{"formula": "SiH4 on the rutile SnO2(110) facet, hydroxylated with 4.7 terminal and 4.7 bridging OH per nm²", "case": "coverage 0.78 per nm², intact", "xc": "RPA+rSE@PBEsol//r2SCAN+rVV10", "remark": "not checked against measurements; depends on the slab's thickness", "adsorption energy (negative if bound) [eV]": -0.24}
{"formula": "VOCl3 adsorbed on α-cristobalite SiO2(101) with 4.9 single silanols per nm²", "case": "coverage 0.61 per nm², intact", "xc": "ωB97M-V//r2SCAN+rVV10", "remark": "the same calculation in r2SCAN+rVV10 missed its lab check", "adsorption energy (negative if bound) [eV]": -0.49}
{"formula": "Ru(tmm)(CO)3 adsorbed on Al-terminated RuAl(100) precovered with 14.9 Al per nm²", "case": "1.61 nm² cell, tmm: trimethylenemethane", "xc": "r2SCAN+rVV10//rev-vdW-DF2", "remark": "the same calculation in rev-vdW-DF2 missed its lab check on clean surfaces; the surface itself rearranges; an adsorbed state may be short-lived; the layer is metastable", "adsorption energy (negative if bound) [eV]": -2.02}
{"formula": "W(CO)6 on the bare (101) surface of anatase TiO2", "case": "coverage 0.86 per nm², intact", "xc": "r2SCAN+rVV10", "remark": "not checked against measurements", "adsorption energy (negative if bound) [eV]": -0.89}
{"formula": "atomic Br on OH-terminated amorphous Al2O3 (7.2 OH nm⁻²)", "case": "coverage 0.90 per nm²", "xc": "r2SCAN+rVV10 in VASP", "remark": "not checked against measurements; one small patch, and a learned potential made the glass; the surface is metastable, as it has a lower form", "adsorption energy (negative if bound) [eV]": -1.06, "adsorption energy (against half a free Br2 molecule) [eV]": 0.09}
{"formula": "adsorbed Al(CH2CHCH2)I2 on Al/Rh-terminated RhAl(110)", "xc": "RPBE//rev-vdW-DF2", "remark": "the same calculation in rev-vdW-DF2 missed its lab check; some starts fell apart, so it may be short-lived", "adsorption energy (negative if bound) [eV]": -1.79, "formation energy (against Al(s), CH4(g), HI(g) and H2(g)) [eV]": 0.02}
{"formula": "Ru(EtCp)2 adsorbed on bare bixbyite In2O3(111)", "case": "coverage 0.56 per nm², intact", "xc": "r2SCAN+rVV10", "remark": "not checked against measurements", "adsorption energy (negative if bound) [eV]": -1.39}
{"formula": "H2O adsorbed on the clean TiN(100) surface", "case": "coverage 0.86 per nm², intact", "xc": "vdW-DF2", "remark": "the same calculation in r2SCAN+rVV10 missed its lab check", "adsorption energy (negative if bound) [eV]": -0.56}
{"formula": "dmbd adsorbed on Ru/Si-terminated CsCl-type RuSi(110)", "case": "dmbd: 2,3-dimethylbutadiene", "xc": "r2SCAN+rVV10//rev-vdW-DF2", "remark": "the same calculation in rev-vdW-DF2 missed its lab check", "adsorption energy (negative if bound) [eV]": -1.63, "formation energy (against CH4(g) and H2(g)) [eV]": 4.88}
{"formula": "BH3 adsorption on Si(100)-2×1 with a single H on each atom of every dimer", "case": "coverage 0.85 per nm², intact", "xc": "ωB97M-V//r2SCAN+rVV10", "remark": "not checked against measurements; counts from the monomer, though the vapour can be largely dimers", "adsorption energy (negative if bound) [eV]": -0.69}
{"formula": "SiF4 adsorbed on bare NiSi(010), in the setting Pnma, whose b is the shortest axis", "case": "coverage 0.89 per nm², intact", "xc": "vdW-DF2", "remark": "not checked against measurements; the thin slab distorts; the surface is metastable, as it has a lower form; at best metastable, as a reacted form is lower in r2SCAN+rVV10", "adsorption energy (negative if bound) [eV]": -0.21}
{"formula": "iPrOH adsorbed on chlorinated monoclinic HfO2(-111), with 2.3 terminal Cl and 6.9 bridging Cl per nm²", "case": "coverage 0.76 per nm², intact", "xc": "r2SCAN+rVV10", "remark": "not checked against measurements", "adsorption energy (negative if bound) [eV]": -0.63}
{"formula": "atomic chlorine adsorbate on unpassivated Cu2O(111)", "case": "coverage 0.81 per nm²", "xc": "rev-vdW-DF2//r2SCAN+rVV10", "remark": "not checked against measurements; a self-trapped state could be lower; the gap nearly closes, so it's sensitive to the cell and method; distant slab atoms move, so it may depend on the cell's size; the surface is metastable, as it has a lower form", "adsorption energy (negative if bound) [eV]": -3.31, "adsorption energy (against half a free Cl2 molecule) [eV]": -1.89}
{"formula": "H* on clean β-Si3N4(10-10)", "case": "coverage 0.76 per nm²", "xc": "r2SCAN+rVV10", "remark": "not checked against measurements", "adsorption energy (negative if bound) [eV]": -3.87, "adsorption energy (against half a free H2 molecule) [eV]": -1.53}
{"formula": "InEt3 adsorbed on amorphous InGaZnO4 with 6.9 OH per nm²", "case": "coverage 0.86 per nm², intact", "xc": "ωB97M-V//r2SCAN+rVV10", "remark": "not checked against measurements; one small patch, and a learned potential made the glass; the surface is metastable, as it has a lower form", "adsorption energy (negative if bound) [eV]": -1.55}
{"formula": "SiH(NMe2)3 adsorbed on 4H-SiC(0001), with one OH on each top Si atom", "case": "coverage 1.02 per nm², intact", "xc": "ωB97M-V//r2SCAN+rVV10", "remark": "not checked against measurements; an idealized termination", "adsorption energy (negative if bound) [eV]": -0.69}
{"formula": "Al(CH3)Br2 adsorbed on Mo(111)", "xc": "RPBE//rev-vdW-DF2", "remark": "the same calculation in rev-vdW-DF2 missed its lab check", "adsorption energy (negative if bound) [eV]": -2.57, "formation energy (against Al(s), HBr(g), CH4(g) and H2(g)) [eV]": -4.00}
{"formula": "AlI3 adsorbed on Al-terminated θ-CuAl2(001) precovered with 15.7 Al per nm²", "case": "1.46 nm² cell", "xc": "optB88-vdW//rev-vdW-DF2", "remark": "the same calculation in rev-vdW-DF2 missed its lab check on clean surfaces; an adsorbed state may be short-lived", "adsorption energy (negative if bound) [eV]": -1.98, "change in adsorption energy from the clean surface (positive if weaker) [eV]": 0.29}
{"formula": "SF6 adsorbed on monolayer WSe2 (freestanding)", "case": "coverage 0.66 per nm², intact", "xc": "RPBE-D3//r2SCAN+rVV10", "remark": "not checked against measurements", "adsorption energy (negative if bound) [eV]": -0.22}
{"formula": "TiCl4 on clean Ge(100)-p(2×2) with buckled dimers", "case": "coverage 0.78 per nm², intact", "xc": "ωB97M-V//r2SCAN+rVV10", "remark": "the same calculation in r2SCAN+rVV10 missed its lab check", "adsorption energy (negative if bound) [eV]": -1.35}
{"formula": "H2O on the 0.25 ML fcc-O (2×2) precovered Pt(111) surface", "case": "coverage 0.94 per nm², intact", "xc": "rev-vdW-DF2", "remark": "not checked against measurements", "adsorption energy (negative if bound) [eV]": -0.48}
{"formula": "Mo(NtBu)2(NMe2)2 adsorbed on Ru(0001), with a quarter layer of O in hcp hollows (2×2)", "case": "coverage 0.57 per nm², intact", "xc": "r2SCAN+rVV10", "remark": "not checked against measurements", "adsorption energy (negative if bound) [eV]": -3.35}
{"formula": "SiHBr3 adsorbed on Si-terminated TiSi2(111) (Strukturbericht C54)", "xc": "rev-vdW-DF2", "remark": "this method missed its lab check; some starts fell apart, so it may be short-lived", "adsorption energy (negative if bound) [eV]": -0.46, "formation energy (against HBr(g), SiH4(g) and H2(g)) [eV]": -2.75}
{"formula": "Zr(NEtMe)4 adsorbed on fluorinated monoclinic ZrO2(-111), with 18.0 F per nm²", "case": "coverage 0.75 per nm², intact", "xc": "rev-vdW-DF2//r2SCAN+rVV10", "remark": "not checked against measurements; the surface is metastable, as it has a lower form; a bond of the surface opens", "adsorption energy (negative if bound) [eV]": -2.01}